Simulation summary

compound  symmetry  method  remark  result
HfTaSi2  Cmmm  DFT-PBE  -  mean Fermi velocity 5.282 10⁵ m/s
zirconium diphosphide  P6/mmm  DFT-r2SCAN  doubtful  mean Fermi velocity 7.367 10⁵ m/s
AlBNSb  P3m1  r2SCAN+rVV10  doubtful  mean Fermi velocity 9.835 10⁵ m/s
silver(I) phosphide  Pmm2  DFT-PBEsol  doubtful  mean Fermi velocity 7.479 10⁵ m/s
Co2Cu  P-3m1  DFT-PBEsol  -  mean Fermi velocity 3.690 10⁵ m/s; spin polarisation near the Fermi level -56.02 %; largest spin moment on one atom 1.578 μB
AgCuAl  R3m  DFT (LDA)  -  mean Fermi velocity 9.599 10⁵ m/s
L12 PdCu3  Pm-3m  DFT (LDA)  doubtful  mean Fermi velocity 6.658 10⁵ m/s
L11 NiCu  -  DFT-PBE  -  mean Fermi velocity 3.416 10⁵ m/s; largest spin moment on one atom 0.168 μB